Calculated properties

Calculations on Fe3B2 (P4/mbm) with r2SCAN yield a maximum local magnetic moment of 2.67 Bohr magnetons, a saturation magnetic polarisation J<sub>s</sub> of 1.90 T, a magnitude of the spin polarization at the Fermi level of 32 % and a ferromagnetic stabilization energy relative to the lowest competing magnetic order of 125 meV per magnetic atom.
With GW (G0W0@HSE06), we obtain for Mg<sub>2</sub>ZnTe<sub>3</sub> (Cmc2<sub>1</sub>) (start: HSE06) a calculated band gap of 3.73 eV.